DFT results

1. Zr5Ir3B (P63/mcm): DFT-r2SCAN E_form -0.7 eV atom⁻¹
2. NaGeNbO5 (Cc): DFT-r2SCAN E_form -2.4 eV atom⁻¹